Simulation summary

gaseous ZnMe(NCO)⁻ (doublet, anion of: (isocyanato)(methyl)zinc) was studied in ωB97X-D3(BJ), where its zero-point energy equals 1.269 eV, its lowest harmonic wavenumber equals 36 cm-1 and its highest harmonic wavenumber equals 3112 cm-1.
Within HSE06 on r²SCAN geometries, an O atom (bonded to 2 In and 2 Zn; to 3 In and 2 Zn without the defect; 2.88 Å from the defect) at an O vacancy (charge 0; the missing O was bonded to 1 In and 3 Zn; nearest metals Zn at 1.7 Å, Zn at 1.9 Å, In at 2.2 Å, Zn at 2.4 Å and Zn at 3.1 Å) in amorphous In-Zn-O with In:Zn = 1:3 (remark: such values missed their lab check; a learned potential made the glass; it may ionize in a larger cell) is found to have a quadrupole coupling C_Q of ¹⁷O of 1.33 MHz.
LaO3Pd (Pnma) (DFT-r2SCAN optimised structure, c_0 < a_0 < b_0) was studied in LAK + Boltzmann transport with a constant mean free path (remark: not checked against measurements), where its transverse orbital magnetoresistance Δρ/ρ (averaged over three axes, with field times mean free path at 100 T nm) equals 1.5 %, its transverse orbital magnetoresistance Δρ/ρ (averaged over three axes, with field times mean free path at 1000 T nm) equals 37 %, its longitudinal orbital magnetoresistance Δρ/ρ (averaged over three axes, with field times mean free path at 100 T nm) equals 1.1 % and its longitudinal orbital magnetoresistance Δρ/ρ (averaged over three axes, with field times mean free path at 1000 T nm) equals 17 %.
The Au_Si defect in Si (elemental silicon) (charge state +1) was studied in r²SCAN (remark: rough, as its electronic state depends on the k-points), where its distance from Au to Si (the nearest Si) equals 2.37 Å and its distance from Au to Si (the 2nd to 4th nearest Si) equals 2.44 Å.
the reaction MoCp(CO)2(NO)* + H* → Mo(CO)2(NO)* + CpH* on Mo(110) precovered with 4.6 H per nm² (slab area 1.75 × 10⁻¹⁴ cm² per cell) was studied in harmonic transition-state theory on optB88-vdW//rev-vdW-DF2 (remark: the same calculation in rev-vdW-DF2 missed its lab check on clean surfaces' barriers; the barrier may be too high, as the path starts above the reactants' lowest state; the path may rise further; only an estimate, as no saddle converged; may be too fast, as any rise to the separated fragments isn't counted; further bonds break past the saddle), where its log10 of the forward rate constant in s⁻¹ (200 °C, per site at unit coverages) equals -19.8, its log10 of the forward rate constant in s⁻¹ (300 °C, per site at unit coverages) equals -13.6 and its log10 of the forward rate constant in s⁻¹ (400 °C, per site at unit coverages) equals -9.2.
The H_i-N_i complex in baddeleyite-type hafnium(IV) oxide (lowest formation energy configuration for each q) was studied in HSE06 (remark: not checked against measurements), where its lowest principal value of the elastic dipole (positive if it expands the crystal) (charge +2, Fermi level at the valence band top) equals 5.1 eV, its middle principal value of the elastic dipole (positive if it expands the crystal) (charge +2, Fermi level at the valence band top) equals 7.3 eV and its highest principal value of the elastic dipole (positive if it expands the crystal) (charge +2, Fermi level at the valence band top) equals 12.4 eV.
HF adsorbed on the α-cristobalite SiO2 (101) surface (4.9 single silanols nm⁻²) (molecular adsorbate, areal density 0.61 nm⁻²) was studied in r²SCAN+rVV10, where its shortest hydrogen bond (F-H···O, from the adsorbate's H to the acceptor) equals 1.53 Å and its largest change in F-H bond length on adsorption equals 0.052 Å.
A surface Al atom (bonded to 3 O, and to C of the adsorbate; 0.2 Å above the adsorbate-free surface's top heavy atom) beside intact adsorbed CO on pristine α-Al2O3(0001) (θ = 0.73 nm⁻²) was studied in PBEsol ΔSCF on r²SCAN+rVV10 geometries (remark: its calibration, in a metal, may not carry over), where its core-level Al 2p3/2 binding energy (from the vacuum level of the adsorbate-free surface, calibrated to one measured line) equals 78.67 eV.
gaseous W(C6H6)(CO)2 (name: (benzene)dicarbonyltungsten) was studied in B2GP-PLYP-D3(BJ)//ωB97X-D3(BJ), where its electronic energy of the triplet relative to the singlet equals 0.46 eV.
Within HSE06, Sn-for-Ga substitution with extra H near the interface of a-SiO2 capping a-InGaZnO4 (model 2) (z = 3.9 Å into amorphous InGaZnO4, with z = 0 at interface 1) (remark: one site in one model; shallow levels aren't counted) is found to have a stable charge across the gap of amorphous InGaZnO4 of 2 e.
Within HSE06 + Boltzmann transport with a constant mean free path, Pt2CuAl (P4/mmm) (r2SCAN structure) (remark: the same calculation in r2SCAN missed its lab check) is found to have an apparent carrier density from the size of the mean Hall coefficient at 295 K of 1.35 ×10²² cm⁻³ and a Hall mobility at 295 K per nm of mean free path of 2.48 cm²/(V s).
An In atom (bonded to 5 O; 3.96 Å from the defect) at an O vacancy holding two H (charge +2; as one H on metal and a hydroxyl; the missing O was bonded to 2 In and 2 Zn; nearest metals In at 1.9 Å, In at 2.1 Å, Zn at 2.4 Å, Zn at 3.1 Å and Ga at 3.6 Å) in low-density amorphous structure of InGaZnO4 at 5.53 grams per cubic centimetre was studied in LAK on r²SCAN geometries (remark: such values missed their lab check, which had only other elements; a learned potential made the glass), where its quadrupole coupling C_Q of ¹¹⁵In equals 295 MHz.
the sublimation Ga2(mmp)2Cl4(s) → Ga2(mmp)2Cl4(g) (molecular crystal, space group P21/c, Z = 2 in the primitive cell) was studied in r²SCAN-D4//rev-vdW-DF2 (remark: the same calculation in rev-vdW-DF2 missed its lab check on differences between like compounds), where its static sublimation energy (no vibrations) equals 134.9 kJ/mol, its sublimation enthalpy at 298 K equals 129.8 kJ/mol and its D4 dispersion part of the static sublimation energy equals 76.3 kJ/mol.
the gas-phase dissociative electron attachment e⁻ + CF3COMe → CF3CO⁻ + CH3 (parent molecule: 1,1,1-trifluoroacetone) was studied in CCSD(T)//ωB97X-D3(BJ) (remark: not checked against measurements), where its thermochemical threshold energy at 0 K equals 2.22 eV.
anatase-type TiO2 with Hf occupying 1 of the Ti sites in 8 formula units ((101) film at -2% biaxial strain, space group Cm, the ideal anatase cell's axes) was studied in PBEsol on r²SCAN+rVV10 geometries (remark: this method missed its lab check), where its optical permittivity along a equals 6.26, its optical permittivity along b equals 6.62 and its optical permittivity along c equals 5.83.
Within PBE0-D3(BJ)//ωB97X-D3(BJ), the electron-induced heterolytic cleavage WSCl2 → WCl2⁺ + S⁻ in the gas phase (remark: not checked against measurements; a ground state's spin is unsure) is found to have a thermochemical threshold energy at 0 K of 11.46 eV.
Within r²SCAN+rVV10//rev-vdW-DF2, cyclo[C(CC)CCHCCHCH](ads) + O(ads) → cyclo[C(CC)CCCCHCH](ads) + OH(ads) on Ru(10-11) (remark: not checked against measurements) is found to have a reaction energy (each species adsorbed separately) of 0.83 eV.
gaseous IrI3 (name: iridium triiodide) was studied in ωB97M-V//ωB97X-D3(BJ) (remark: not checked against measurements; a ground state's spin is unsure), where its adiabatic ionization energy equals 8.38 eV and its adiabatic electron affinity equals 3.81 eV.
The initial uptake of MoCl5 after the inhibitor acetylacetone (enol) (100 Pa; a layer with a one-molecule gap in each cell wherever it stays) on clean Co(0001) compared with amorphous SiO2 with an OH density of 4.1 nm⁻² (p_precursor = 10 Pa) was studied in transition-state theory on r²SCAN+rVV10 (no better than guessing on published processes) (remark: this method missed its lab check on sticking probabilities; first steps on ideal surfaces, not a film's selectivity; one patch of a glass that a learned potential made; the slab has a lower form; this approach missed its lab check on selectivity; uptake on Co(0001) may be too high; uptake on SiO2 may be too low), where its log10 of the uptake rate on Co(0001) over that on SiO2 (250 °C) equals 1.0, its log10 of the uptake rate on Co(0001) over that on SiO2 (400 °C) equals 1.8 and its log10 of the uptake rate on Co(0001) over that on SiO2 (550 °C) equals 2.2.
Within PBE0-D3(BJ) on r²SCAN+rVV10 geometries, the reaction Si-O + H2 → Si-H + H-O of one molecule with one Si-O bond in organosilicate glass (SiCOH) with one methyl group to three Si (modelled as Si30C10O55H30) (at one 1.63 Å bond picked for a low transition state, with the attacked Si bonded to 4 O, and the leaving O to 2 Si at an angle of 126° to the bond) (remark: not checked against measurements; the glass is a bond-switching model) is found to have an energy of the molecule beside the bond before it reacts (relative to the free gas and the empty glass) of -0.13 eV.
Within r²SCAN on PBEsol geometries, Rh-site Mg impurity at the edge dislocation (b = 1/2⟨110⟩) in Rh (elemental rhodium) (Fm-3m) (1/2⟨110⟩(111) slip system, dislocation line along ⟨112⟩, one defect every 9.3 Å along the dislocation) (remark: this method missed its lab check in other metals) is found to have a binding energy to the dislocation (positive if they attract) of 0.49 eV.
Within ωB97M-V//ωB97X-D3(BJ), the gas-phase dissociative electron attachment e⁻ + GaMe2(NEtMe) → GaMe2 + NEtMe⁻ (remark: not checked against measurements) is found to have a thermochemical threshold energy at 0 K of 2.80 eV.
The V_Ti defect in rutile titanium(IV) oxide (charge -3, spin 1/2, about C1 symmetry, nucleus: O with 2 Ti at 1.98 to 1.99 Å, with the most spin) was studied in DD-PBE0 on HSE06 geometries (remark: this charge is never the stable one), where its isotropic ¹⁷O hyperfine coupling a equals -34.4 MHz, its axial ¹⁷O hyperfine coupling b (A∥ = a + 2b) equals -119 MHz, its quadrupole coupling eQVzz/h of ¹⁷O equals -13.4 MHz and its net spin on the atom (in its Voronoi cell) equals 0.813 electrons.
Within HSE06, Al on Ga's site in zinc-blende GaAs (F-43m) (neutral) is found to have a distance from Al to As (the 4 nearest As) of 2.45 Å and a stretching force constant between Al and As (the 4 nearest As) of 6.2 eV/Å².
The O_C-F_i complex in 4H-carborundum (4H polytype, charge 0, spin 1/2, on the quasi-cubic site of C, about Cs symmetry, nucleus: Si with 3 C at 1.84 to 1.85 Å and 1 F at 1.98 Å, with the most spin) was studied in HSE06 (remark: the isotropic part lacks core polarization), where its principal ²⁹Si hyperfine value (smallest in size) equals -35.2 MHz, its principal ²⁹Si hyperfine value (middle in size) equals -35.6 MHz and its principal ²⁹Si hyperfine value (largest in size) equals -168 MHz.
gaseous WBr4⁻ (quartet, anion of: tungsten tetrabromide) was studied in ωB97X-D3(BJ), where its W-Br distance (center to ligand) equals 2.474 Å, its smallest Br-W-Br angle equals 92 degrees and its largest Br-W-Br angle equals 119 degrees.
The reaction Si2H6(g) + H* → SiH3* + SiH4(g) (exchange with a surface group; the molecule's Si atom gives one of its own H atoms to the leaving group, and takes the surface's) at a surface Ge atom next to Si on H-covered Si(001)-2×1 (2.36 nm² cell) was studied in rev-vdW-DF2//r²SCAN+rVV10 (remark: not checked against measurements; a higher saddle may lie on the way), where its activation barrier (from the adsorbed state) equals 1.77 eV, its transition-state energy (relative to the separated reactants) equals 1.41 eV, its reverse barrier (from an intermediate) equals 2.07 eV and its overall barrier (largest rise from any state to a later one, desorption included) equals 1.77 eV.
A Ga atom (with a share of the trapped electrons; neighbours O at 1.96, 1.97, 1.98 and 2.17 Å; nearest metal Ga at 2.52 Å; 1.72 Å from the defect) at an O vacancy (charge 0; the missing O was bonded to 3 Ga; nearest metals Ga at 1.3 Å, Ga at 1.7 Å, Ga at 2.4 Å, Ga at 3.3 Å and Ga at 3.7 Å) in amorphous Ga2O3 was studied in HSE06 on r²SCAN geometries (remark: such values missed their lab check; a learned potential made the glass), where its quadrupole coupling C_Q of ⁷¹Ga equals -17.0 MHz and its field-gradient asymmetry η equals 0.33.
[Hf(C5H7O2)(OH)3(H2O)](aq) (distorted octahedral, singlet, ligand bound by 2 carbonyl O; ligand, in any protonation state: acetylacetonate) was studied in ωB97M-V/SMD//B3LYP-D4 with no outer waters, where its Wiberg bond order from Hf to the ligand's carbonyl O equals 0.45, its lowest Wiberg bond order from Hf to hydroxide equals 0.81, its highest Wiberg bond order from Hf to hydroxide equals 0.84 and its Wiberg bond order from Hf to water equals 0.28.
the first transition state in the aqueous cleavage of the Si-N bond of Si(NH2)(OH)2-NHSiH3 (a cluster model of silicon nitride) by water (3 further explicit waters, in pure water, associative path; at this point: Si-O forms and 2 H transfers) was studied in B3LYP-D4/C-PCM, where its Si-N distance (bond to the leaving group) equals 1.727 Å, its magnitude of the imaginary frequency equals 1096 cm-1, its Si-O distance (forming bond) equals 1.934 Å and its angle between the forming bond and the bond to the leaving group equals 88 degrees.
Within r²SCAN+rVV10//rev-vdW-DF2, the reaction AlI* → Al* + I* on Al-terminated θ-CuAl2(001) (remark: the same calculation in rev-vdW-DF2 missed its lab check) is found to have an activation barrier from the adsorbed reactant of 0.15 eV and an energy of the transition state relative to the gas-phase reactant of -2.07 eV.
Within rev-vdW-DF2, the surface reaction HCOOH_ads → CHOH_ads + O_ads on single-crystal Cu(111) (remark: this method missed its lab check) is found to have an activation barrier from the adsorbed reactant of 1.87 eV and an energy of the transition state relative to the gas-phase reactant of 1.45 eV.